Task: estimate the transition-state theory on r2SCAN+rVV10 (no better than guessing on published processes) result for the initial uptake of HfCl4 after the inhibitor acetylacetone (enol) (100 Pa; a layer with a one-molecule gap in each cell wherever it stays) on bare Cu(111) versus methylated amorphous SiO2 (a model of SiOCH), with 2.8 Si-CH3 and 1.4 OH per nm² (precursor gas at 10 Pa) (remark: this method missed its lab check on sticking probabilities; first steps on ideal surfaces, not a film's selectivity; one patch of a glass that a learned potential made; the slab may have a lower form; this approach missed its lab check on selectivity; uptake on Cu(111) may be too high).
Answer: log10 of the uptake rate on Cu(111) over that on SiOCH (150 °C) 0.7, log10 of the uptake rate on Cu(111) over that on SiOCH (250 °C) 1.4 and log10 of the uptake rate on Cu(111) over that on SiOCH (350 °C) 1.8